First-principles data

When Ta5NbSi4 (space group P4/m) is calculated with GGA-PBEsol, the theoretical electronic band gap is 0.0 eV.
When the Al2Pd4TiHf (11-20) surface (space group P-6m2) (10.6 Å thick film) is calculated with vdW-DF3-opt1, the electronic DOS in a window of about ±0.2 eV centered on the Fermi energy is 0.775 states/eV per atom.